We ran r2SCAN on ordered Ba₁.₅Sr₁.₅Au₂Al₂O₅ [No. 146] (temperature: 300) and found that its lattice thermal conductivity along the most conductive direction at 300 K (r2SCAN) is 0.92 W/m·K, its isotopically pure average lattice thermal conductivity at 300 K (r2SCAN, BTE) is 0.83 W/m·K, its four-phonon scattering fraction for heat-carrying modes at 300 K from the Boltzmann transport equation with r2SCAN is 8.0 %, its phonon mean-free-path at a normalised accumulated thermal conductivity of 0.5 at 300 K (Peierls–Boltzmann equation, r²SCAN) is 3.3 nm, its r2SCAN phonon thermal conductivity in the a direction at 300 K from Boltzmann transport theory is 0.78 W/m·K and its b-axis lattice thermal conductivity at 300 K from the Boltzmann transport equation with r2SCAN is 0.78 W/m·K.

We ran r2SCAN on calcium mercury oxide (Ca₃HgO₄) [No. 148] and found that its incompressibility is 119 GPa.

We ran r²SCAN+rVV10 on CdGaAsS [No. 29] and found that its net magnetic moment μ is 0.00 μ_B/atom.

When a PoSe₃(1 0 2) slab [No. 11] is calculated with r²SCAN+rVV10 (remark: perhaps lowered by a distortion), the surface energy is 0.26 J/m2.

We ran r2SCAN on calcium yttrium oxide (Ca₃YO₄) [No. 221] and found that its incompressibility is 131 GPa.

When intermetallic MgTiNi₂Bi₂ [No. 160] is calculated with r2SCAN, the net magnetic moment μ is 0.00 μ_B/atom.

We ran r²SCANh on Ba₃Nb₆Si₄O₂₆ [No. 157] and found that its enthalpy of formation is -3.13 eV per atom.

When an intermetallic Ta₃Cu(3 2 1) slab [No. 223] is calculated with r2SCAN, the surface energy is 2.51 J/m2.

When Mg2CuAgSb2 [I-4c2] is calculated with r²SCAN+rVV10, the calculated density is 6.20 g cm⁻³ and the cohesive energy is 3.01 eV per atom.

When NaCu3Hf2O6 [C2/m] is calculated with HSE06, the calculated Eg (direct) is 3.73 eV.

We ran r2SCAN on Ru4ZnSi3 [Im-3m] and found that its enthalpy of formation is -0.51 eV per atom.

When CuAlSiAs₂S [No. 20] is calculated with r²SCANh (remark: without LO-TO splitting), the ω_max(Γ) is 456 cm^-1.

We ran r2SCAN on strontium calcium mercury silicide (Sr₃CaHgSi) [No. 11] and found that its cell volume per atom is 34.0 Å³ per atom.

When cadmium zinc beryllium telluride (Cd₂ZnBe₇Te₁₀) [No. 1] is calculated with r²SCAN+rVV10, the cell volume per atom is 25.0 Å³ per atom.

We ran r²SCAN+rVV10 on ZrNbMoO6(AsO4) [P42] and found that its calculated density is 4.63 g cm⁻³, its energy above the lowest-energy combination of other phases is 75 meV atom⁻¹ and its cohesive energy is 6.01 eV per atom.

When Ti3TaFe2NiIrAs4 [Pmm2] is calculated with r2SCAN, the calculated density is 8.89 g cm⁻³.

We ran r²SCAN+rVV10 on a Ca₂PtInGaAs₃(101̄1) slab [No. 187] and found that its surface energy is 0.99 J/m2.

When lutetium magnesium hafnium nitride (LuMgHf₂N₄) [No. 119] is calculated with r²SCAN, from the optical spectrum, the Drude plasma frequency is 4.85 eV.

We ran r2SCAN on a (0 0 1)-oriented surface of indium rhodium sulfide (InRhS₃) [No. 141] and found that its surface energy is 0.67 J/m2.

When RhSn [P6/mmm] is calculated with PBEsol, the incompressibility is 153 GPa.

We ran DD-r²SCANH with spin-orbit coupling on gallium aluminum selenide (GaAlSe₃) [No. 62] and found that its excess of the smallest direct bandgap over the fundamental bandgap at the DD-r2SCANH level is 0.01 eV.

When Si₇Se₁₂S₂ [No. 5] is calculated with Meep, on r²SCAN with the gap of HSE06, the wire-grid extinction ratio (ER) at λ = 193 nm is 53.9 dB and the transmission of the wire grid at 193 nm is 28 %.

We ran r2SCAN on Bi3MgZn2O8 [P-1] (remark: the magnetic order is undecided) and found that its largest atomic magnetic moment is 0.09 μ_B, its saturation magnetization is 0.03 T and its magnitude of the spin polarisation of the Fermi-level density of states is 21 %.

We ran r²SCAN+rVV10 on NbVTe₂Cl₆O₂F₈ [No. 8] and found that its calculated bandgap is 2.94 eV.